HSE predicts that trigonal Hf₂CeBa₃O₉ (P3̄m1) has a computed energy gap of 4.30 eV.
HSE predicts that trigonal NpLaBaO₆ (P3̄1c) has a computed energy gap of 3.16 eV.
HSE gives tetragonal Mn₂EuCa₃O₈ (P4mm) a computed energy gap of 0.00 eV.
r2SCAN+rVV10 gives monoclinic Tm₂PrCs₃Se₆ (C2/m) (remark: 4f levels left out) a computed energy gap of 2.09 eV.
r2SCAN+U predicts that cubic Ni₄Ag₃YO₁₂ (Im3̄) has a computed energy gap of 0.00 eV.
HSE gives orthorhombic RaGeN₂ (Cmce) a computed energy gap of 3.08 eV.
HSE gives triclinic Na₄P₄O₁₂·4H₂O a computed energy gap of 7.12 eV.
HSE gives monoclinic MnLiP₂S₆ (C2) a computed energy gap of 0.84 eV.
r²SCAN predicts that Mg3AlB8 (P6/mmm) has a computed energy gap of 0.00 eV.
r2SCAN+rVV10 gives MgSe (P42/mnm) a computed energy gap of 3.25 eV. When MgSe (zincblende, F-43m) is measured, the band gap is 4.0 eV.
r²SCAN predicts that Ti2VW (F-43m) has a computed energy gap of 0.00 eV.
r²SCAN gives monoclinic rubidium tetraperoxomolybdate(VI) (P2₁/c) a computed energy gap of 1.94 eV.
HSE gives orthorhombic Au₂SrSiS₄ (I222) a computed energy gap of 1.58 eV.
r²SCAN gives monoclinic InAu₈Ge₂ (C2/m) a computed energy gap of 0.00 eV.
HSE predicts that monoclinic HoCa₃Sb₃ (Cc) (remark: 4f levels left out) has a computed energy gap of 0.97 eV.
r²SCAN predicts that tetragonal GaIn₄Ba₅ (P4/mmm) has a computed energy gap of 0.00 eV.